the Al₅PAs₃Sb(11-20) surface in R3m (8.1 Å film) was studied in hybrid DFT (HSE06), where its E_vac − E_VBM equals 5.6 eV.
A neutral Sc-on-In antisite in ScInAl2N4 in I-4 (32-atom cell, from the pure elements) was studied in DFT (LDA) (remark: doubtful: it includes the strain energy of another functional's geometry), where its energy of formation equals -3.3 eV.
Within PET-OMat-S (machine-learned potential), a neutral missing Ge atom in LaCu₂Ge₂ in I4/mmm (25-atom cell, from the pure elements) is found to have an energy of formation of 1.9 eV.
Within PBE+D3, a sheet of alpha-SnO in P4/nmm (2 layers) is found to have an E_vac − E_VBM of 4.5 eV. Experiment gives SnO (P4/nmm) an ionisation energy of 4.65 eV (film, p-type, measured in air, photoelectron spectroscopy in air).
Within DFT-PBEsol, a sheet of SnGeH is found to have an E_vac − E_VBM of 4.6 eV.
A Pb atom occupying an Al lattice site in AlBN₂ in P-4m2 (1 in 8) was studied in DFT (r2SCAN), where its a equals 2.836 Å, its c equals 4.210 Å, its average nearest-neighbor distance at the 4-coordinate dopant site equals 2.149 Å and its lattice volume change on a per-atom basis equals 4.918 %.
The (110) surface of L10 AuAg in P4/mmm (6.2 Å film) was studied in DFT-PBE, where its E_surf equals 0.9 J/m².
Within r²SCAN+rVV10, the RbPb₂AsBr₂(11-20) surface in P-6m2 (8.6 Å film) is found to have a computed bandgap energy of 1.0 eV.